Calculated properties

An O atom (bonded to 2 Ga; 2.64 Å from the defect) at an O vacancy with one H 2.6 Å away (charge -1; as H on metal; the missing O was bonded to 4 Ga; the metals nearest to the vacant site are Ga at 1.5 Å, Ga at 1.8 Å, Ga at 2.3 Å, Ga at 2.3 Å and Ga at 3.3 Å) in amorphous form of Ga₂O₃ was studied in r²SCAN (remark: such values missed their lab check; a learned potential made the glass; metals trap two of the electrons), where its oxygen-17 quadrupolar coupling C_Q equals -6.27 MHz and its electric field gradient asymmetry parameter equals 0.29.
Within r2SCAN+rVV10, a Si atom (in Cl3Si; bonded to 3 Cl, and to O of the surface) of reacted SiCl4 (split into Cl3Si (on O) and Cl (on In)) on bixbyite In₂O₃ exposing an adsorbate-free (111) plane (θ = 0.56 nm⁻²) (remark: other products may be lower) is found to have a min. Si-Cl bond distance of 2.01 angstrom, a length of the longest silicon–chlorine bond of 2.10 angstrom, a bond length between adsorbate Si and surface O of 1.60 angstrom and a height above the topmost non-hydrogen atom of the adsorbate-free surface of 1.7 angstrom.
Within rev-vdW-DF2, Ru(cyclo[C(CH2CH2)CHCHCHCHCH]) adsorbed on Ru(10-15) precovered with 13.3 O per nm² (1.35 nm² cell) (remark: the layer rearranges into a higher form than its reference, and a lower one may exist; the search may have missed a lower arrangement of the layer) is found to have a Bader net charge Q_ads of 1.19 e, an adsorption-induced work function shift Δφ of -1.13 eV and a largest harmonic frequency of the adsorbed species of 3104 cm-1.
an O vacancy with added H near the interface of Al2O3 on In-terminated InP(001) (0.1 Å into the amorphous Al2O3 from interface 1, the upper cation-terminated (001) face of InP against Al2O3) was studied in HSE06 (remark: one site in one model; shallow levels aren't counted; the passivant doesn't stay bonded at the defect; a nearby site is lower; a lower state of another sort isn't counted; includes a wider rearrangement of the stack), where its preferred charge state in the p-type limit (Fermi level at the InP VBM) equals 3 e and its stable defect charge state at EF = EC of InP equals 1 e.
Si dangling bond back-bonded to two N and one O near the Si₂N₂O/Si(001) interface (3.4 Å into the amorphous Si2N2O from interface 2, total charge 0, reaction: Si• + HF → Si-F + H) was studied in r²SCAN (remark: one path at one site in one model; the released atom ends up bonded, not free; an end point may not be fully relaxed; not checked against measurements), where its final-state energy relative to the isolated neutral dangling bond and gas-phase HF equals -1.04 eV.
An O atom (bonded to 2 In and 2 Zn at 1.98 to 2.23 Å) in amorphous InZnO_x (In/Zn = 1/5) (undefected host, quenched structure no. 3) was studied in LAK on r2SCAN geometries (remark: such values missed their lab check; a learned potential made the glass), where its oxygen-17 quadrupolar coupling C_Q equals 2.30 MHz.
An O atom (bonded to 2 In and 1 Ga; to 3 In and 1 Ga without the defect; 2.91 Å from the defect) at interstitial H (charge +1; as a hydroxyl; nearest metals Ga at 2.6 Å, Zn at 2.6 Å, In at 2.7 Å, In at 2.7 Å and In at 2.7 Å) in non-crystalline In–Ga–Zn oxide with [In]:[Ga]:[Zn] = 2:3:1 was studied in r²SCAN (remark: not checked against measurements; a learned potential made the glass; the structure isn't a minimum in HSE06; includes a lasting rearrangement of the glass; without the cell's charged background, about 0.2 eV higher per unit of positive charge; with the core hole its sign may differ), where its initial-state ΔBE(O 1s) vs. the O mean in the defect-free film equals -0.07 eV and its initial-state contribution to the O 1s binding energy shift, referenced to the same atom with no defect present equals -0.12 eV.
Within HISS, H_i in a-SnO₂ (independent structural model 1 with 156 atoms) (remark: a learned potential made the glass; not checked against measurements) is found to have an E_CBM − ε(+1/-1) for the lowest-energy site at each q (hydride only at q = -1) of -0.81 eV and a +1/-1 transition level depth below the conduction band edge, from the global-minimum site of each charge state of -0.23 eV.
A Zn atom (with a share of the trapped electrons; neighbours O at 1.94, 2.05 and 2.08 Å; nearest metal Zn at 2.41 Å; 1.74 Å from the defect) at an O vacancy with one H 3.7 Å away (charge -1; as H on metal; the missing O was bonded to 1 In and 2 Zn; the metals nearest to the vacant site are Zn at 1.7 Å, In at 1.8 Å, Zn at 1.8 Å, Zn at 3.0 Å and In at 3.4 Å) in amorphous InZnO_x (In/Zn = 2/1) was studied in HSE06 on r2SCAN geometries (remark: such values missed their lab check; a learned potential made the glass; it may ionize in a larger cell; metals trap two of the electrons, and in HSE06 such forms are almost never as stable as charge +1; the sign means little, as η is near 1), where its QCC C_Q for Zn-67 equals 13.4 MHz and its electric field gradient asymmetry parameter equals 0.95.
Substitutional Sn (Ta site) at the mixed-character 1/2⟨111⟩ dislocation with 71° between line and Burgers vector in Ta (space group Im3̄m) (b = 1/2⟨111⟩, ξ ∥ ⟨111⟩, (110) glide plane, defect repeated periodically every 8.5 Å along the line) was studied in PBEsol (remark: the same calculation in r2SCAN missed its lab check), where its defect–dislocation interaction energy, with attraction counted as positive equals 0.12 eV.
Within PBEsol at r2SCAN's lattice, the Si_Ge-Y_Ge associate in α-quartz GeO₂ (space group P3₁21) (charge -1, C1 symmetry, local vibrational mode: the 3rd highest of 7, in a phonon gap) (remark: its lab check passed, but had no case like this; the structure may be metastable in r2SCAN) is found to have a mode frequency (harmonic) of 639 cm-1.
Within r²SCAN, an O atom (bonded to 3 In and 1 Zn; 2.59 Å from the defect) at interstitial H (charge +1; as a hydroxyl; nearest metals In at 2.4 Å, Zn at 2.6 Å, In at 2.6 Å, In at 2.9 Å and Ga at 3.0 Å) in non-crystalline In–Ga–Zn oxide with [In]:[Ga]:[Zn] = 3:1:1 (remark: such values missed their lab check; a learned potential made the glass) is found to have an oxygen-17 quadrupolar coupling C_Q of 2.34 MHz and an electric field gradient asymmetry parameter of 0.41.